First-principles data

Calculations on Ba2TiGeO6 (Fm-3m, #225) with M06-2X yield a calculated smallest direct gap of 7.827 eV.

Calculations on ordered Mg0.8Zn0.2Se (R3m, #160) with r2SCAN+D4 yield a calculated band gap of 2.54 eV.

With HSE06 hybrid DFT, we obtain for TiNbGaAl (Pmmm, #47) a lowest optical phonon at the zone centre (negative if imaginary) of 169.3 cm⁻¹.

Calculations on Ca5B3O9F (Cm, #8) (-0.75% axial strain in the [010] direction) with HSE06+BSE yield a binding energy of the lowest direct exciton of 0.847 eV and a refractive index at 589 nm with excitons of 1.752.

Calculations on KAlSe2O8 (C2/m) with DFT (PBEsol) (remark: without LO-TO splitting) yield a top optical phonon of 955 cm⁻¹.

With HSE12, we obtain for CaZnAl (F-43m, #216) a bulk modulus of 42 GPa.

Calculations on MgZnI2 (P63/mmc) with DFT (PBEsol) yield an elastic constant C44 of -1.16 GPa.

Calculations on Sc4Cu3 (R-3m, #166) with DFT-LDA yield a density of states within about 0.2 eV of the Fermi level of 1.100 states/eV per atom.

Calculations on Sr4Bi2O (I4/mmm) with HSE06 hybrid DFT yield an energy of formation of -1.60 eV per atom.

With r2SCAN meta-GGA, we obtain for ZrWO4 (Pc, #7) (remark: doubtful: the cell and its end members may not have kept one structure) an energy of mixing from ZrO2 and WO2 in the P21/c structure of 70.10 meV/atom.

Calculations on HfIrCoAl (F-43m, #216) with TPSS yield a density of states within about 0.2 eV of the Fermi level of 0.278 states/eV per atom, a mean Fermi velocity of 4.657 10⁵ m/s, a spin polarisation near the Fermi level of 99.40 % and a largest spin moment on one atom of 1.033 μB.

With HSE06 hybrid DFT, we obtain for BiSc3In2N6 (P3m1, #156) a calculated smallest direct gap of 2.292 eV and a hole mass (harmonic mean over directions) of 0.752 m_e.

Calculations on AuCu (Pm-3m, #221) with DFT (PBEsol) yield a density of states within about 0.2 eV of the Fermi level of 0.288 states/eV per atom, a mean Fermi velocity of 12.42 10⁵ m/s and an energy relative to the I41/amd structure of -13.36 meV/atom.

With DFT (PBEsol), we obtain for YPt2Ga3 (P6/mmm, #191) a density of states within about 0.2 eV of the Fermi level of 0.354 states/eV per atom, a shear modulus (Hill average) of 61.37 GPa, a Young's modulus (Hill average) of 161.0 GPa, an elastic constant C11 of 207.8 GPa, an elastic constant C12 of 89.96 GPa and an elastic constant C13 of 103.6 GPa.

Calculations on Au2In (Cmcm, #63) (lattice parameters set to Li2In values) with HSE06 hybrid DFT yield a density of states within about 0.2 eV of the Fermi level of 0.201 states/eV per atom.

Calculations on wurtzite beryllium oxide (P63mc, #186) (under biaxial strain of +2% in the (10-10) plane) with PET-MAD-S 1.6 (machine-learned potential) yield an energy relative to the unstrained cell of 8.557 meV/atom and a mean in-plane stress, positive in tension of 9.584 GPa.

Calculations on SrPb2O2I2 (C2/m, #12) with rVV10 yield a volume of 28.9 Å³ per atom.

Calculations on Pb6ZnTe7 (I4/mmm, #139) with MACE-MPA-0 (machine-learned potential) yield a bulk modulus of 29 GPa.

Calculations on BaSrAlGa3O8 (P3, #143) with r2SCAN meta-GGA (remark: doubtful) yield a hole mass (harmonic mean over directions) of 2.192 m_e.

With r2SCAN meta-GGA, we obtain for CeCuGe (P63/mmc, #194) (under biaxial strain of -0.8% in the (0001) plane) a lowest optical phonon at the zone centre (negative if imaginary) of 64.45 cm⁻¹.

Calculations on Hf3BN2 (Immm, #71) with HSE03 yield a density of states within about 0.2 eV of the Fermi level of 0.191 states/eV per atom.

With DFT (PBEsol), we obtain for LuNbSe4 (C2/c, #15) a density of states within about 0.4 eV of the Fermi level of 0.189 states/eV per atom, a shear modulus (Hill average) of 28.96 GPa, a Young's modulus (Hill average) of 76.33 GPa, a Poisson's ratio (Hill average) of 0.318, a longitudinal speed of sound in a polycrystal of 3.946 km/s and a transverse speed of sound in a polycrystal of 2.039 km/s.

Calculations on Cs2K2AuCl3 (P4/mmm) with DFT (PBEsol) yield a mean electron mass of 0.70 electron masses.

With PBEsol+DMFT, we obtain for NbVW2 (Fm-3m) a largest lasting moment of a d shell in the paramagnet of 0.117 μB, a largest instantaneous moment of a d shell of 1.809 μB and a mass enhancement of the quasiparticles of 1.079.

Calculations on Y2CN2O2 (P-3m1, #164) (under biaxial strain of +1.5% in the (0001) plane) with HSE06 hybrid DFT yield a calculated smallest direct gap of 5.039 eV.

With DFT (PBEsol), we obtain for WRuIr2 (P4/mmm) (on the lattice of WRuNi2) a resistivity from phonons at 300 K (in the basal plane) of 6.441 μΩ cm, a resistivity from phonons at 300 K (along c) of 5.950 μΩ cm, an electron-phonon coupling constant λ of 0.254 and an electrons' mean free path at 300 K of 16.58 nm.

With vdW-DF-cx, we obtain for YPdAl2 (Cmcm) a density of states within about 0.2 eV of the Fermi level of 0.473 states/eV per atom.

Calculations on ScInBiO2 (I4mm) (+2.4% biaxial strain in the (001) plane, other dimensions held) with DFT-LDA yield a density of states within about 0.2 eV of the Fermi level of 0.250 states/eV per atom.

With M06-SX, we obtain for zinc-blende CdSe (F-43m) a calculated band gap of 1.54 eV. Experiment gives CdSe (F-43m) a band gap of 1.7 eV (zincblende, 300 K).

Calculations on ordered Sn0.25Si0.75O2 (P-4, #81) with AM05 (remark: doubtful) yield a hole mass (harmonic mean over directions) of 4.694 m_e.

With rigid-ion Morse (force field), we obtain for delafossite ScCuO2 (R-3m, #166) a lowest optical phonon at the zone centre (negative if imaginary) of -41.03 cm⁻¹.

Calculations on TiPdIrAu (I-4m2, #119) (lattice parameters set to TiPdNiAu values) with DFT (PBEsol) yield a density of states within about 0.2 eV of the Fermi level of 0.486 states/eV per atom, a mean Fermi velocity of 4.340 10⁵ m/s, a Drude plasma energy (mean over directions) of 4.664 eV, a Drude plasma energy (in the basal plane) of 4.204 eV, a Drude plasma energy (along c) of 5.469 eV and a resistivity times mean free path, ρλ (mean over directions) of 12.35 10⁻¹⁶ Ω m².